Calculated properties

We ran r2SCAN+rVV10 on NbMo2Se4S2 in R3m and found that its shear modulus is 30.8 GPa, its Young's modulus is 77.0 GPa, its Poisson ratio is 0.25, its density is 6.05 g/cm³, its hydrostatic bulk modulus is 39.5 GPa and its universal anisotropy index is 4.8.
When sodium bismuth scandium oxide (Na3Bi2ScO6) in No. 12 is calculated with r²SCAN, the calculated least direct gap is 2.15 eV and the calculated band gap with spin-orbit coupling is 1.84 eV.
We ran r2SCAN+rVV10 on C9H6O3W in P21/m and found that its mean Bader basin volume (W) is 15.1 Å³, its mean Bader basin volume (H) is 5.8 Å³, its mean Bader basin volume (C) is 10.9 Å³ and its mean Bader basin volume (O) is 18.9 Å³.
We ran r²SCAN on the La-Sc-Mg compound La5ScMg4 in No. 123 and found that its mean Bader charge (La) is 0.58 e, its mean Bader charge (Sc) is -0.52 e and its mean Bader charge (Mg) is -0.59 e.